According to r2SCAN on HSE06 geometries, a vacancy of Si next to interstitial H in 3C-SiC in F-43m (3C polytype, charge 0, spin 3/2, about C3v symmetry, nucleus: Si with 4 C at 1.88 to 1.89 Å, 4.61 Å from the atom with the most spin, mean of 3 alike) (remark: a state with opposed spins is lower; not HSE06's ground state; the isotropic part lacks core polarization) has an isotropic ²⁹Si hyperfine coupling a of -2.22 MHz and an axial ²⁹Si hyperfine coupling b (A∥ = a + 2b) of -0.50 MHz.

According to HSE06, the C_O–C_O complex in alpha-quartz silicon(IV) oxide in No. 154 (charge -1, spin 1/2, about C1 symmetry, nucleus: Si with 3 O at 1.62 to 1.64 Å and 1 C at 1.80 Å, 1.8 Å from the atom with the most spin) (remark: the isotropic part lacks core polarization) has an isotropic ²⁹Si hyperfine coupling a of 15.7 MHz and an axial ²⁹Si hyperfine coupling b (A∥ = a + 2b) of -2.37 MHz.

According to r2SCAN on HSE06 geometries, the Nbᵢ defect in diamond cubic elemental silicon (charge 0, spin 1/2, about C3v symmetry, nucleus: Si with 4 Si at 2.33 to 2.35 Å, 4.53 Å from the atom with the most spin, mean of 3 alike) (remark: sensitive to the k-mesh; the isotropic part lacks core polarization) has an isotropic ²⁹Si hyperfine coupling a of -13.1 MHz and an axial ²⁹Si hyperfine coupling b (A∥ = a + 2b) of -0.42 MHz.

At the DD-PBE0 on HSE06 geometries level, the Si_Al defect in α-aluminium oxide (charge 0, spin 1/2, about C3 symmetry, nucleus: Si with 3 O at 1.73 Å, part of the defect and with the most spin) (remark: this charge is never the stable one; the isotropic part lacks core polarization) shows an isotropic ²⁹Si hyperfine coupling a of -2662 MHz and an axial ²⁹Si hyperfine coupling b (A∥ = a + 2b) of -46.9 MHz.

At the HSE06 level, O on N's site next to interstitial H in Si2N2O in Cmc21 (charge -1, spin 1/2, about C1 symmetry, nucleus: Si with 1 H at 1.47 Å, 1 O at 1.66 Å, 2 N at 1.80 to 1.81 Å and 1 Si at 2.48 Å, 2.48 Å from the atom with the most spin) (remark: this charge is never the stable one; the isotropic part lacks core polarization) shows an isotropic ²⁹Si hyperfine coupling a of 3.42 MHz and an axial ²⁹Si hyperfine coupling b (A∥ = a + 2b) of -15.5 MHz.

At the DD-PBE0 on HSE06 geometries level, the Ptᵢ defect in beta-trisilicon tetranitride (charge +1, spin 1/2, about Ci symmetry, nucleus: Si with 4 N at 1.71 to 1.77 Å, 2.84 Å from the atom with the most spin, mean of 2 alike) (remark: the isotropic part lacks core polarization) shows an isotropic ²⁹Si hyperfine coupling a of -1.18 MHz and an axial ²⁹Si hyperfine coupling b (A∥ = a + 2b) of -0.56 MHz.

According to r2SCAN on HSE06 geometries, the v_Si–P_Ge complex in zinc-blende SiGe in No. 216 (an ordered alloy, charge 0, spin 1/2, about Cs symmetry, nucleus: Si with 4 Ge at 2.39 to 2.41 Å, 2.4 Å from the atom with the most spin, mean of 2 alike) (remark: the isotropic part lacks core polarization) has an isotropic ²⁹Si hyperfine coupling a of -12.1 MHz and an axial ²⁹Si hyperfine coupling b (A∥ = a + 2b) of -4.06 MHz.